Ti5Au4 (C2/m) was studied in r2SCAN meta-GGA, where its formation energy equals -0.41 eV/atom.